First-principles data

compound, system, method, remark, result
reaction Rh(MeCp)(chd)* → Rh(chd)* + (MeCp)* on Rh(111) precovered with 7.6 CO per nm², "1.57 nm² cell, chd: 1,3-cyclohexadiene", RPBE//rev-vdW-DF2, "the saddle is mainly another motion than the bond's breaking; the reactant is unbound in this method, so this means little", barrier height from the adsorbed reactant to the transition state 0.51 eV
N2H4* → NH2NH* + H* on Ir(111) precovered with 7.8 CO/nm², surface cell area 1.03 nm², RPBE//rev-vdW-DF2, "the layer rearranges into a higher form than its reference, and a lower one may exist", "barrier height from the adsorbed reactant to the transition state 0.82 eV; activation barrier for the back reaction starting from separately adsorbed products 0.83 eV; change in transition-state energy from the clean surface, with both energies relative to the gas 0.82 eV"
"acac loss from adsorbed Ru(acac)2(CO)2, giving Ru(acac)(CO)2* and acac*, over Ru(0001) at a precoverage of 13.2 Al atoms per nm²", "1.59 nm² cell, acac: acetylacetonate", optB88-vdW//rev-vdW-DF2, the same calculation in rev-vdW-DF2 missed its lab check on clean surfaces' barriers; the surface itself rearranges; the search may have missed a lower arrangement of the layer, "barrier height from the adsorbed reactant to the transition state 0.88 eV; Ea,app (from the gas-phase reactant) -2.82 eV"
the reaction Zr(MeCp)2(CH3)* → Zr(MeCp)2* + CH3* on Al-terminated D023-ZrAl3(110), -, RPBE//rev-vdW-DF2, -, barrier height from the adsorbed reactant to the transition state 0.60 eV
surface reaction SiH4_ad → SiH3_ad + H_ad on Si-terminated Mo3Si(110) in the presence of 6.7 coadsorbed I per nm², supercell area of 1.35 nm², rev-vdW-DF2, "this method missed its lab check on clean surfaces' barriers; an adsorbed state may be short-lived; the layer rearranges into a higher form than its reference, and a lower one may exist", barrier height from the adsorbed reactant to the transition state 0.85 eV
reaction Mo(PhEt)2* → Mo(cyclo[C(CHCH3)CHCHCHCHCH])(PhEt)* + H* on Mo(321) precovered with 0.6 PhEt per nm², "1.67 nm² cell, PhEt: ethylbenzene", r2SCAN+rVV10//rev-vdW-DF2, "the same calculation in rev-vdW-DF2 missed its lab check on clean surfaces' barriers; an adsorbate's ring lies on the surface, and has nearly left its metal", barrier height from the adsorbed reactant to the transition state 0.54 eV
CNH2* → NH2* + C* step on the mixed Mo/Si-terminated (110) surface of tetragonal MoSi2, -, optB88-vdW//rev-vdW-DF2, the same calculation in rev-vdW-DF2 missed its lab check, barrier height from the adsorbed reactant to the transition state 1.21 eV
"dissociation of adsorbed Al(N(CH3)2)2(Cp) into Al(N(CH3)2)2 and Cp, both adsorbed, on Al-terminated RuAl(100)", -, RPBE//rev-vdW-DF2, "an adsorbate's ring lies on the surface, and has nearly left its metal", barrier height from the adsorbed reactant to the transition state 0.27 eV
reaction CoCp(CO)2* → Co(CO)2* + (Cp)* on Si-terminated CoSi2(111) precovered with 16.1 Si per nm², supercell area of 1.49 nm², r2SCAN+rVV10//rev-vdW-DF2, the same calculation in rev-vdW-DF2 missed its lab check on clean surfaces' barriers; DFT didn't follow the whole path, "barrier height from the adsorbed reactant to the transition state 0.47 eV; Ea,app (from the gas-phase reactant) -0.63 eV"
reaction Ti(N(CH3)2)3(Cp)* → Ti(N(CH3)2)3* + (Cp)* on Si-terminated C54-TiSi2(111) precovered with 17.6 Ti per nm², supercell area of 1.82 nm², rev-vdW-DF2, this method missed its lab check on clean surfaces' barriers; the program warned about an electronic state; an adsorbed state may be short-lived, barrier height from the adsorbed reactant to the transition state 0.06 eV
reaction Ni(Me-amd)2* → Ni(CH3NC(CH3)NCH2)(Me-amd)* + H* on Ni/Si-terminated NiSi(111) precovered with 2.6 Si per nm², "1.54 nm² cell, Me-amd: N,N'-dimethylacetamidinate", rev-vdW-DF2, this method missed its lab check on clean surfaces' barriers; the surface itself rearranges; the saddle has no imaginary mode on a rigid slab; DFT didn't follow the whole path, barrier height from the adsorbed reactant to the transition state 2.37 eV
ring cleavage of surface-bound cyclo[CCCHCHCH] to give the open-chain species CCHCHCHC* on Pt(111), -, r2SCAN+rVV10//rev-vdW-DF2, the same calculation in rev-vdW-DF2 missed its lab check, barrier height from the adsorbed reactant to the transition state 0.45 eV
HfI4(a) → HfI3(a) + I(a) on HfN(100)-Hf/N, -, r2SCAN+rVV10//rev-vdW-DF2, the same calculation in rev-vdW-DF2 missed its lab check, "barrier height from the adsorbed reactant to the transition state 0.59 eV; Ea,app (from the gas-phase reactant) -4.91 eV"